Simulation summary

At the PBEsol ΔSCF on r2SCAN+rVV10 geometries level, a Zr atom (in C9H17N2O3Zr; bonded to 2 N and 3 C, and to 2 O of the surface) of the adsorbed product of the step O-Zr(C5H5)(NMe2)2* + O3 → O-Zr(NMe2)2(C5H5O3)* (earlier: ZrCp(NMe2)3 binds at O-H and loses NMe2 as HNMe2) on hydroxylated monoclinic ZrO2(-111), with 4.5 bridging OH per nm² (coverage 0.75 per nm²) (remark: its lab check passed, but had no case like this; its calibration, in a metal, may not carry over; the product may have lower forms; less sure for a transition metal in a compound) shows a Zr 3d5/2 core ionization energy (relative to the vacuum level of the surface with no adsorbate, calibrated using one experimental peak) of 185.06 eV.